r²SCAN+rVV10 gives RuCp2 adsorbed on bare monoclinic ZrO2(001) (coverage 0.93 per nm², intact) (remark: the surface is metastable, as it has a lower form; a bond of the surface opens) a shortest bond from adsorbate C to surface Zr of 2.74 Å, a largest change in Ru-C bond length on adsorption of 0.020 Å, a largest change in C-C bond length on adsorption of 0.015 Å and a largest change in C-H bond length on adsorption of 0.012 Å.